Simulation summary

OH_Se substitutional complex in monolayer 1T-HfSe2 without substrate; r2SCAN+rVV10; thermodynamically stable charge state with the Fermi level at mid-gap 1 e
polar orthorhombic (Pca21) Hf0.5Zr0.5O2 with Mg on 6.25% of the cation sites and compensating vacancies on 3.12% of the O sites, stress-free, one quasi-random Hf15Zr15Mg2O62 cell, uniform polarization reversal through the tetragonal structure; r2SCAN+rVV10 (remark: the tetragonal structure is distorted); transition-state cell volume normalised by the number of cation sites 33.32 Å³; calculated electronic band gap (at the transition state) 4.51 eV
(30-31)[1-210] symmetric tilt grain boundary in AlB2-type TiB2; PBEsol + Landauer transport (remark: the same calculation in r2SCAN missed its lab check on pure metals' clean boundaries); specific resistance 3.95 fΩ m²; mean probability of electron backscattering at the interface 57.4 %; G/A (Landauer) 0.1455 ×10¹⁵ S/m²
fcc Rh(111) / Al-terminated θ-CuAl2(110) junction, listed from the bottom up, matched at 3:1 surface cells, strained by up to 2.6%, close-packed rows parallel; LDA + Landauer transport (remark: the same calculation in r2SCAN missed its lab check on sharp joins of pure metals; an idealized interface; its magnetic state is unsure); spin-resolved specific resistance (spin up) 3.13 fΩ m²; spin-down areal resistance 3.13 fΩ m²
OH-terminated amorphous SiO2 (4.1 OH nm⁻²), O atom (in C4H10AlO; bonded to C and Al; accepting an H bond from O) of reacted AlMe2(OiPr) (split into C4H10AlO (on O) and CH3 (on Si)), coverage 0.69 per nm²; r2SCAN ΔSCF on r2SCAN+rVV10 geometries (remark: its lab check passed, but had no case like this; one small patch, and a learned potential made the glass; the surface is metastable, as it has a lower form; other products may be lower); O 1s core-electron binding energy (CEBE) from the adsorbate-free substrate's vacuum level on a scale anchored to one measured line 537.44 eV; E_B(O 1s) − E_B(substrate O 1s) -0.77 eV; ΔBE_initial(O 1s) vs. substrate peak -0.48 eV; O 1s core-level shift from the substrate line (final-state part only) -0.29 eV
gas-phase ion-pair formation e⁻ + FeCp(OH) → FeCp⁺ + OH⁻ + e⁻; ωB97M-V//ωB97X-D3(BJ) (remark: not checked against measurements); thermochemical onset at 0 K 9.41 eV
delta-MoN [P63mc]; rev-vdW-DF2; closest Mo–Mo separation 2.669 Å; minimum Mo-N distance 2.131 Å; closest N–N separation 2.863 Å
clean (-111) face of ZrO2 in the monoclinic phase, C atom (bonded to H and 2 C) of intact adsorbed acetylacetone (enol), coverage 0.75 per nm²; r2SCAN ΔSCF on r2SCAN+rVV10 geometries (remark: its lab check passed, but had no case like this; at best metastable, as a reacted form is lower); C 1s core-electron binding energy (CEBE) from the adsorbate-free substrate's vacuum level on a scale anchored to one measured line 288.65 eV
Σ9 (552)/(-1-12)[1-10] asymmetric tilt grain boundary in bcc Nb; DFT-r2SCAN (remark: this method missed its lab check); specific grain boundary energy 1.225 J/m²; V_xs/A 0.13 Å
reaction NiCl2* + Si* → NiCl* + SiCl* on Ni/Si-terminated NiSi(111); harmonic transition-state theory on RPBE//rev-vdW-DF2; 200 °C forward rate constant per site at unit coverages, log10(k/s⁻¹) 7.7; 300 °C forward rate constant per site at unit coverages, log10(k/s⁻¹) 8.6; 400 °C forward rate constant per site at unit coverages, log10(k/s⁻¹) 9.2; log10 of the reverse rate coefficient in s⁻¹ per surface site at 300 °C, for unit coverages of the reacting species 3.7
gas-phase dissociative ionization e⁻ + SiMe2(NiPr2) → SiMe(NiPr2)⁺ + CH3 + 2 e⁻; B2GP-PLYP-D3(BJ)//ωB97X-D3(BJ) (remark: not checked against measurements); thermochemical onset at 0 K 9.11 eV
Ti(cyclo[CCHCHCHCHCH]) adsorbed on Si/Ti-terminated Ti5Si3(0001); optB88-vdW//rev-vdW-DF2 (remark: the same calculation in rev-vdW-DF2 missed its lab check; its magnetic state may differ from rev-vdW-DF2's; the program warned about an electronic state); formation energy with Ti(s), CH4(g) and H2(g) as reference states 4.75 eV
gaseous AlH(OH)2⁺, doublet, cation of: hydridodihydroxoaluminium; ωB97X-D3(BJ) (remark: a structure keeps a stray imaginary mode); zero-point energy 0.802 eV; highest normal-mode frequency (harmonic) 4011 1/cm
Mo [Im-3m], in tension along [210], other stresses relaxed; DFT-PBEsol; true stress in tension at 12.5% strain 26.2 GPa; true stress in tension at 15% strain 25.5 GPa
the aqueous equilibrium [Ga(H2O)6]³⁺ + C2H4NO2⁻ ⇌ [Ga(C2H4NO2)(H2O)4]²⁺ + 2 H2O, ligand, in any protonation state: glycinate; PBE0-D3(BJ)/SMD//B3LYP-D4 with 12 explicit outer waters (remark: the same calculation in ωB97M-V/SMD missed its lab check; the method's mean absolute error on like measurements is 2.2 log units); lg K for complex formation at 25 °C 10.3
m-HfO2, tellurium on the oxygen site, on the O site with 4 Hf neighbours at a mean 2.20 Å, net spin 0 μB at charge +4 and 1 μB at charge +3; HISS (remark: it has rearranged away from the named sites; one charge is never the lowest (negative U); an unsure charge correction; such values missed their lab check); relaxation energy in charge state +4, from the equilibrium geometry of charge state +3 1.72 eV; Huang–Rhys factor S for relaxation in charge state +4 from the geometry of charge state +3 48; effective phonon frequency ħΩ for charge state +4 in the +4/+3 configuration coordinate diagram 32 meV; relaxation energy in charge state +3, from the equilibrium geometry of charge state +4 1.55 eV; Huang–Rhys factor S for relaxation in charge state +3 from the geometry of charge state +4 52; effective phonon frequency ħΩ for charge state +3 in the +4/+3 configuration coordinate diagram 26 meV
wurtzite GaN with In on 16.7% of the cation sites, (0001) film at -3% biaxial strain, one quasi-random Ga40In8N48 cell, single domain; r2SCAN+rVV10 (remark: not checked against measurements); e33 0.56 C/m²; e31 -0.76 C/m²; e15 -0.51 C/m²; effective piezoelectric stress coefficient e31,f of a clamped film -0.91 C/m²
SiF2I* -> SiF2* + I* on δ-Ni2Si(100) with Ni termination, in the b < a < c setting; harmonic transition-state theory on rev-vdW-DF2 (remark: this method missed its lab check on barriers; a bond is so stretched that an adsorbate may be little more than its pieces); lg(k_fwd/s⁻¹) at 200 °C 10.2; lg(k_fwd/s⁻¹) at 300 °C 10.7; lg(k_fwd/s⁻¹) at 400 °C 11.0
[Zn(H2O)6]²⁺ + C2H4NO2⁻ = [Zn(C2H4NO2)(H2O)4]⁺ + 2 H2O (aqueous), ligand, in any protonation state: glycinate; ωB97M-V/SMD//B3LYP-D4 with no outer waters (remark: this method missed its lab check; the method's mean absolute error on like measurements is 8.1 log units); lg K for complex formation at 25 °C 12.6; Δ_rG⦵(25 °C) -72.2 kJ mol⁻¹
solid Mo(C8H11N)(CO)3 (C8H11N has SMILES CN(C)c1ccccc1), molecular crystal, space group P-1, 4 formula units per primitive cell, hypothetical packing copied from the Cr analogue; PBE0-D4//rev-vdW-DF2 (remark: the same calculation in rev-vdW-DF2 missed its lab check on differences between like compounds); vibrationless sublimation energy Δ_subE at 0 K 117.9 kJ mol⁻¹; molar enthalpy of sublimation at T = 298 K, taken as the electronic sublimation energy minus 2RT 113.0 kJ mol⁻¹; ΔE_disp (D4 part of the static sublimation energy) 94.8 kJ mol⁻¹
indium zinc oxide (amorphous, 1 In per 5 Zn), Zn atom (bonded to 5 O at 2.02 to 2.28 Å), defect-free, quenched sample 2; LAK on r2SCAN geometries (remark: such values missed their lab check; a learned potential made the glass); ⁶⁷Zn quadrupole coupling constant (C_Q) 17.3 MHz
the reaction RhH* → Rh* + H* on Al/Rh-terminated RhAl(110); harmonic transition-state theory on RPBE//rev-vdW-DF2; lg(k_fwd/s⁻¹) at 200 °C 11.7; lg(k_fwd/s⁻¹) at 300 °C 11.9; lg(k_fwd/s⁻¹) at 400 °C 12.1; log10 of the reverse rate coefficient in s⁻¹ per surface site at 300 °C, for unit coverages of the reacting species 11.8
Sb_3 cluster adsorbed on W(110), lowest heaped or upright form; r2SCAN+rVV10; closest Sb···Sb contact within the cluster 2.76 Å; d_min(W_surf) 2.66 Å; cluster net charge from Bader analysis -0.57 e; cluster net spin magnetic moment from Hirshfeld analysis 0.0 μ_B; cluster–substrate binding energy excluding the relaxation of the detached cluster (positive = bound) 6.56 eV
PdLaSb [P63/mmc], r2SCAN structure; PBEsol + Boltzmann transport with a constant mean free path (remark: the same calculation in r2SCAN missed its lab check; without dispersion, so weakly bound layers or chains may lie too far apart; so anisotropic that a polycrystal's value can lie far from the mean); ordinary R_H (B ∥ a, B → 0, 295 K) -8.14 ×10⁻¹⁰ m³/C; weak-field ordinary Hall constant at 295 K for a c-axis field (positive if hole-like) 7.35 ×10⁻¹⁰ m³/C; orientation-averaged normal Hall coefficient at 295 K (low field, negative for n-type conduction) -2.98 ×10⁻¹⁰ m³/C
Σ65 (810)[001] symmetric tilt grain boundary in fcc Rh; DFT-r2SCAN; shortest rhodium-rhodium distance 2.31 Å
gas-phase dissociative ionization e⁻ + AlCl2(OtBu) → AlCl(OtBu) + Cl⁺ + 2 e⁻; PBE0-D3(BJ)//ωB97X-D3(BJ) (remark: not checked against measurements); thermochemical onset at 0 K 17.87 eV
SiH3SiH/TiSi(210) (Si termination, lattice parameters b < c < a); rev-vdW-DF2; minimum Si-Si bond length between adsorbate and surface 2.38 Å; nearest surface Ti distance from adsorbate Si 2.51 Å; nearest surface Ti distance from adsorbate H 1.88 Å; max. Si-H bond length (adsorbate) 1.63 Å; length of the Si–Si bond in the adsorbed state 2.66 Å
charge-compensated Y/Si co-doped polar orthorhombic ZrO2 (Pca2_1) with Y on 6.25% and Si on 3.12% of cation sites and vacancies on 1.56% of O sites, stress-free, one quasi-random Zr29Y2SiO63 cell, uniform polarization reversal through the tetragonal structure; DFT-PBEsol (remark: not checked against measurements); ferroelectric switching barrier 38.2 meV per formula unit; E_reversed − E_initial (dopants fixed in place) 33.0 meV per formula unit; ½ΔP on switching, c-axis component 43.2 μC/cm²
single N_Si defect in the first atomic layer of Co/Si-terminated CoSi(100), N relaxes off the site; rev-vdW-DF2 (remark: this method missed its lab check on pure metals); segregation energy relative to the equivalent site 4.4 Å below the surface (negative if this site is favored) -1.63 eV
Ir(331) slab [Fm-3m], unreconstructed, vicinal to (111); r2SCAN+rVV10 on rescaled PBEsol geometries (remark: not checked against measurements); surface energy σ 3.35 J/m²
SiC [P63mc], nitrogen occupying the carbon site at a fault with the (4,1) stacking sequence on the (0001) plane, 4H polytype, Zhdanov numbers counted towards the Si face, charge +1, relative to its hexagonal site in the bulk on the polar fault's lower-energy side; PBEsol on rescaled r2SCAN geometries (VASP) (remark: not checked against measurements; uncertain by about 0.005 eV from the potential step across the fault); site energy at 0.3 Å from the fault center toward the anion face (cubic stacking) 0.089 eV; site energy ΔE in a cubic stacking environment, 2.2 Å from the centre of the planar defect towards the cation-terminated face 0.169 eV; site energy at 2.8 Å from the fault center toward the anion face (cubic stacking) 0.035 eV
zinc blende SiGe [F-43m], carbon at an interstitial site, an ordered alloy, charge 0, atom: Si with 1 C at 1.79 Å and 3 Ge at 2.37 to 2.52 Å, 1.8 Å from the defect; HSE06 ΔSCF on r2SCAN geometries (remark: such values missed their lab check; one k-point can split like atoms by about 0.3 eV; the frozen core may make Si's shifts 10 to 20% too large); ΔBE(Si 2p) vs. defect-free bulk 0.10 eV